Computed values

| formula | symmetry | system | method | result |
|---|---|---|---|---|
| V₂Al | P4₂/mnm, tetragonal | biaxial ε_∥ = -2.4%, (001) plane | PET-OMat-S (machine-learned potential) | E_strain 12.74 meV atom⁻¹; average in-plane stress (tensile positive) -6.375 GPa |
| half-Heusler TiPtGe | - | biaxial ε_∥ = +0.5%, (111) plane | PBEsol | E_strain 0.812 meV atom⁻¹; average in-plane stress (tensile positive) 1.504 GPa |
| ordered AlAs₀.₇₅Sb₀.₂₅ | R3m, rhombohedral | (0001) plane strained biaxially by +2%, remaining dimensions unchanged | PBE+D3(BJ) | E_strain 9.546 meV atom⁻¹; average in-plane stress (tensile positive) 2.993 GPa |
| A15 Ti₃Au | - | biaxial ε_∥ = +1.6%, (001) plane | PET-MAD-S 1.6 (machine-learned potential) | E_strain 7.038 meV atom⁻¹; average in-plane stress (tensile positive) 4.182 GPa |
| Ge7Si5 | Cm | +3% shear strain between [001] and [010] | Tersoff (force field) | E_strain 3.295 meV atom⁻¹; shear stress σ_s 1.634 GPa |
| ThGeO₄ | I4₁/amd, tetragonal | -3% uniaxial deformation along [100] | r2SCAN | E_strain 10.96 meV atom⁻¹; uniaxial stress (+ tensile, − compressive) -8.302 GPa |
| ScTlS₂ | P6₃/mmc, hexagonal | biaxial ε_∥ = +2%, (101̄0) plane | LDA | E_strain 6.359 meV atom⁻¹; average in-plane stress (tensile positive) 2.395 GPa |
| Nb₃CN₂ | C2/m, monoclinic | +2.4% uniaxial deformation along [001] | PET-MAD-S 1.6 (machine-learned potential) | E_strain 5.961 meV atom⁻¹; uniaxial stress (+ tensile, − compressive) 7.223 GPa |
| ordered W₀.₅Mo₀.₅S₀.₅Se₁.₅ | P3m1, trigonal | +0.8% uniaxial deformation along [112̄0] | GFN1-xTB (tight binding) | E_strain 0.566 meV atom⁻¹; uniaxial stress (+ tensile, − compressive) 1.189 GPa |
| Ge₂SiN₄ | P2₁/m, monoclinic | uniaxial ε_[100] = +2%, ε_⊥ = 0 | SevenNet-l3i5 (machine-learned potential) | E_strain 4.201 meV atom⁻¹; uniaxial stress (+ tensile, − compressive) 5.623 GPa |
| Ti₆SeS₅ | P6̄m2, hexagonal | biaxial ε_∥ = -0.75%, (0001) plane | PET-OMat-S (machine-learned potential) | E_strain 1.078 meV atom⁻¹; average in-plane stress (tensile positive) -1.588 GPa |
| Ba2ZrTiO6 | Fm-3m | +1% biaxial strain in the (001) plane | PBEsol | E_strain 2.682 meV atom⁻¹; average in-plane stress (tensile positive) 3.397 GPa |
| RbLuSe₂ | R3̄m, rhombohedral | uniaxial ε_[0001] = +3%, ε_⊥ = 0 | PBEsol | E_strain 5.755 meV atom⁻¹; uniaxial stress (+ tensile, − compressive) 2.062 GPa |
| Ga₄Al₄NP₇ | Cm, monoclinic | applied [001]–[010] shear of +3.6% | LDA | E_strain 4.258 meV atom⁻¹; shear stress σ_s 2.038 GPa |
| ordered Ta₀.₅Nb₀.₅As | Imm2, orthorhombic | biaxial ε_∥ = +1%, (001) plane | LDA | E_strain 3.151 meV atom⁻¹; average in-plane stress (tensile positive) 3.122 GPa |
| Pt2Si | P-62m | +1.2% biaxial strain in the (0001) plane | MACE-MPA-0 (machine-learned potential) | E_strain 3.221 meV atom⁻¹; average in-plane stress (tensile positive) 2.843 GPa |
| ordered InP₀.₂₅Sb₀.₇₅ | Cm, monoclinic | biaxial ε_∥ = +1.6%, (010) plane | PET-OMAD-S+D3(BJ) (machine-learned potential) | E_strain 4.268 meV atom⁻¹; average in-plane stress (tensile positive) 1.385 GPa |
| YScInN₃ | P3m1, trigonal | biaxial ε_∥ = -2.4%, (112̄0) plane | MACE-MPA-0 (machine-learned potential) | E_strain 16.16 meV atom⁻¹; average in-plane stress (tensile positive) -8.427 GPa |
| GeSc₂Se₂Te₂ | Imm2, orthorhombic | (001) plane strained biaxially by -3%, remaining dimensions unchanged | PET-MAD-S 1.6+D3(BJ) (machine-learned potential) | E_strain 24.78 meV atom⁻¹; average in-plane stress (tensile positive) -5.479 GPa |
| MoSeTe | R3m, rhombohedral | biaxial ε_∥ = -1.2%, (0001) plane | PET-OMat-S+D3(BJ) (machine-learned potential) | E_strain 3.520 meV atom⁻¹; average in-plane stress (tensile positive) -2.285 GPa |
| ordered LiTa₀.₅Nb₀.₅O₃ | I4mm, tetragonal | biaxial ε_∥ = +1.5%, (001) plane | PBEsol | E_strain 5.020 meV atom⁻¹; average in-plane stress (tensile positive) 4.382 GPa |
| beta-Ag₂HgI₄ | - | biaxial ε_∥ = -1.2%, (001) plane | PBEsol | E_strain 0.634 meV atom⁻¹; average in-plane stress (tensile positive) -0.237 GPa |
| Ir2PtNiSi4 | Pm | +2.4% biaxial strain in the (100) plane, other dimensions held | SevenNet-0 (machine-learned potential) | E_strain 17.26 meV atom⁻¹; average in-plane stress (tensile positive) 7.676 GPa |
| Ba₂AgAuBi₂ | P6̄m2, hexagonal | -2% uniaxial deformation along [0001] | LDA | E_strain 1.842 meV atom⁻¹; uniaxial stress (+ tensile, − compressive) -0.854 GPa |